pair of neutral He and O atoms in vacuum, best candidate found for the electronic ground state by scalar-relativistic r²SCAN -> E(next) − E(lowest) for the electron configurations found at R = 2.4 Å 0.06 eV
pair of neutral Ni and As atoms in vacuum, best candidate found for the electronic ground state by scalar-relativistic r²SCAN -> E(next) − E(lowest) for the electron configurations found at R = 1.2 Å 0.69 eV, E(next) − E(lowest) for the electron configurations found at R = 1.3 Å 0.22 eV, E(next) − E(lowest) for the electron configurations found at R = 1.4 Å 0.09 eV, E(next) − E(lowest) for the electron configurations found at R = 1.5 Å 0.26 eV, E(next) − E(lowest) for the electron configurations found at R = 1.6 Å 0.35 eV, E(next) − E(lowest) for the electron configurations found at R = 1.8 Å 0.25 eV
pair of neutral Zr and I atoms in vacuum, best candidate found for the electronic ground state by scalar-relativistic r²SCAN -> E(next) − E(lowest) for the electron configurations found at R = 1.5 Å 0.74 eV, E(next) − E(lowest) for the electron configurations found at R = 1.6 Å 0.06 eV, E(next) − E(lowest) for the electron configurations found at R = 1.8 Å 0.14 eV, E(next) − E(lowest) for the electron configurations found at R = 2 Å 0.13 eV, E(next) − E(lowest) for the electron configurations found at R = 2.2 Å 0.06 eV, E(next) − E(lowest) for the electron configurations found at R = 2.4 Å 0.02 eV
pair of neutral Kr and La atoms in vacuum, best candidate found for the electronic ground state by scalar-relativistic r²SCAN -> E(next) − E(lowest) for the electron configurations found at R = 1.8 Å 0.25 eV, E(next) − E(lowest) for the electron configurations found at R = 2 Å 0.25 eV, E(next) − E(lowest) for the electron configurations found at R = 2.2 Å 0.03 eV, E(next) − E(lowest) for the electron configurations found at R = 2.4 Å 0.08 eV, E(next) − E(lowest) for the electron configurations found at R = 2.6 Å 0.04 eV, E(next) − E(lowest) for the electron configurations found at R = 2.8 Å 0.02 eV